Computed values

We ran r2SCAN+rVV10 on the reaction GeH3SiH3(g) → GeH3* + SiH3* (dissociative adsorption) at two bonded surface atoms (bare Si and bare Si) on otherwise H-covered Si(110) (1.25 nm² cell) (remark: not checked against measurements) and found that its pre-reaction adsorption energy (negative = energetically favorable) is -0.58 eV and its energy of reaction from isolated reactants to product is -2.59 eV.
We ran RPBE//r2SCAN+rVV10 on the etch step (*O)Si(OH)3 + H3PO4(g) → *OH + Si(OH)3(OPO(OH)2)(g) (H3PO4 breaking the last Si-O back bond; once the site has reacted with 1 H2O) on α-quartz SiO2(0001) with 9.7 geminal silanols per nm² (1.44 nm² cell) (remark: not checked against measurements) and found that its energy of adsorption before reaction (negative = favourable) is -0.42 eV, its ΣE(isolated products) − ΣE(isolated reactants) is -0.23 eV, its relative energy of the adsorbed product state (separated reactants = 0) is 0.12 eV and its desorption energy of the gas-phase product is -0.34 eV.